Calculated properties

- gas-phase reaction MoOF4 + Si(NH2)4 → Mo(OSi(NH2)3)(NH2)F4, second reactant: a molecular model of an amino group; surface modeled: silicon nitride: ωB97X-D3(BJ) S(products) − S(reactants) at 298 K and 1 bar -157.2 J/(mol K), ΣZPE(products) − ΣZPE(reactants) 5.3 kJ/mol
- a single Rh adatom at an A step (with a square microfacet), with W in every second site of its edge, of Rh(111): GGA-PBEsol (remark: the same calculation in r2SCAN+rVV10 missed its lab check on barriers; the added element's arrangement is assumed) upper-terrace diffusion barrier (hopping) 0.272 eV, step-edge diffusion barrier (hopping along the step's foot) 1.163 eV, activation energy for hopping down over the step edge, starting at the upper edge 0.465 eV, ΔE_ES for the hopping mechanism, E_TS(descent) − E_TS(terrace) -0.610 eV, energy barrier for an adatom at the upper step edge to descend by exchange with a step-edge atom 0.438 eV, Ehrlich–Schwöbel barrier via atomic exchange (saddle-point energy at the step minus that on the terrace) -0.637 eV